Simulation summary

Compound	Case	Method	Remark	Result
slab model of the orthorhombic Pca21 ZrO2 (111) surface (free-standing, 5 cation layers)	polar axis c, at +1.5% biaxial strain, with 1 × (OH⁻ added on the positive face and H⁺ added on the negative face) per 47 Å² cell	r2SCAN+rVV10	not checked against measurements	average bond length of OH coordinated to 2 cations on the positively polarized surface 2.29 Å; mean net charge from Bader analysis of OH with 2 cation neighbours on the polarisation's positive face -0.70 e
slab model of the orthorhombic Pca21 Hf0.5Zr0.5O2 (001) surface (free-standing, 4 cation layers)	polar axis c, Hf and Zr in alternate planes, with 2 H2O taken up on each face and 1 × (H⁺ taken off on the positive face and H⁺ added on the negative face) per 26 Å² cell	r2SCAN+rVV10	not checked against measurements	average bond length of OH coordinated to 2 cations on the negatively polarized surface 2.19 Å; mean Bader charge on OH bonded to 2 cations at the negative polar face -0.69 e; ⟨d(M–H2O)⟩ for H2O bound to 1 cation on the P− face 2.28 Å; average Bader charge of H2O coordinated to 1 cation on the negatively polarized surface -0.02 e
nonpolar o-phase (Pbcn) HfO2 (111) film with 5 layers of metal ions and vacuum on both sides	indexed on a 4.9 × 5.7 × 5.2 Å cell, with 1 HF taken up on each face per 48 Å² cell	r2SCAN+rVV10	not checked against measurements	mean cation–OH bond distance for 2-fold coordinated OH at the surface 2.14 Å; avg. OH Bader charge (at the surface, bound to 2 cations) -0.66 e